First-principles data

bond cleavage in MoO(NH)Cl₃* yielding MoO(NH)Cl₂* and Cl* on the Mo/N-terminated (001) facet of β-phase Mo₂N; harmonic transition-state theory on RPBE//rev-vdW-DF2; log10 of the forward rate constant in s⁻¹ (200 °C) 12.1; log10 of the forward rate constant in s⁻¹ (300 °C) 12.3; log10 of the forward rate constant in s⁻¹ (400 °C) 12.3; log10 of the backward rate constant in s⁻¹ (300 °C, per site at unit coverages) 5.6